Calculated properties

IrNiCu in #156 by DFT-LDA => net magnetization 0.2 μB per atom
CsAlCrO4 in Imm2 by PBE+U => net magnetization 0.0 μB per atom
GdLaRu4Si4 in Cmmm by DFT (PBEsol) => net magnetization 0.7 μB per atom
NaCuFeO2 in #62 by r2SCAN meta-GGA => net magnetization 0.8 μB per atom
PdNi in Imma by DFT (PBE) => net magnetization 0.5 μB per atom
Mn2AsCl in P4mm, -1.2% biaxial strain in the (001) plane by DFT (PBE) => net magnetization 0.0 μB per atom
Hf3V2S10 in P-3m1 by PBE+D3(BJ) (remark: doubtful) => net magnetization 0.1 μB per atom
MnBr2, sheet, +1% biaxial strain in its plane by LDA (VWN) => net magnetization 1.7 μB per atom
RbK2Mn2F7 in #139 by PBE0 (remark: not the ground state) => net magnetization 0.8 μB per atom
Cr2HfAlN4 in P2/m by DFT (PBE) => net magnetization 0.6 μB per atom
CoCu3 in #65, uniaxial strain ∥ [100]: +2% by BLYP => net magnetization 0.3 μB per atom
FePb2TaO6 in #225, uniaxial strain ∥ [001]: -3% by HSE06 hybrid DFT (remark: not the ground state) => net magnetization 0.5 μB per atom